First-principles data

At the hybrid DFT (HSE06) level, Ba5Au2O8 in I4/mmm shows a heat of formation of -1.91 eV atom⁻¹.

According to DFT (r2SCAN), Ge (no spin) has a volumetric mass density of 5.28 g/cc and an E_coh of 3.88 eV atom⁻¹. Measurements on Ge (Fd-3m) find a cohesive energy of 372 kJ/mol (bulk heat of sublimation). Measurements on Ge (diamond, Fd-3m) find a density of 5.32 g/cm³ (298 K).

At the hybrid DFT (HSE06) level, Pb8ZrTi7O32 in Fmm2 shows a bandgap calculated with spin–orbit coupling (SOC) of 2.65 eV, a volumetric mass density of 7.40 g/cc and a decomposition energy (negative if stable) of 90 meV per atom.

At the DFT (r2SCAN) level, the (0001) face of Pt2Ag3 in R-3m shows an oxygen adsorption energy calculated with the r²SCAN functional of 2.24 eV, an adsorption energy of CO calculated with the r²SCAN functional of -0.25 eV and a ΔE(O*) − ΔE(CO*) computed with r2SCAN of 2.494 eV.

According to DFT (r2SCAN), ScZnGa2 in P4/mmm has an incompressibility of 90 GPa.

According to r2SCAN+rVV10, Hg7Cd8MoSe8S8 in P1 has a heat of formation of -0.43 eV atom⁻¹.

According to DFT (r2SCAN), HfPdAu2 in Pmmn has a V/N of 17.2 Å3/atom.

At the r2SCAN+rVV10 level, LuScO2I2 in Pmm2 shows a total magnetic moment per atom of 0.00 μ_B/atom.

At the DFT (r2SCAN) level, K3SbO4 in P2/c shows a V/N of 16.2 Å3/atom.

At the the RPA on formation and cohesion (on r2SCAN's orbitals) level, FeSi-type CoGe shows a RPA cohesive energy of 4.18 eV atom⁻¹.

At the DFT (r2SCAN) level, the (101) face of KPtIn3 in Pnma (remark: on (101), nearest to Pt) shows a r2SCAN E_act for H2_ads dissociation of 0.55 eV, a DFT-r2SCAN reaction barrier for H2 dissociation starting from the free molecule and clean surface of 0.476 eV and a r2SCAN saddle-point energy for H2 dissociation of 0.48 eV.

According to DFT (PBEsol), Sc2SbS in R-3m has a shear modulus of elasticity of 51 GPa and a Young's modulus of 128 GPa.

At the DFT (r2SCAN) level, VCrB4 in P6/mmm shows an incompressibility of 255 GPa.

At the r2SCAN+rVV10 level, the (131) face of CsI7 in Cmcm shows an ionization potential of 6.04 eV.

According to DFT (r2SCAN), the (11-1) face of Zn8MoTe7O32 in C2 (remark: may be polar) has a γ_surf of 0.90 J/m².

According to DFT-LDA, HfAl4C4 in P-3m1 has a heat of formation of -0.33 eV atom⁻¹.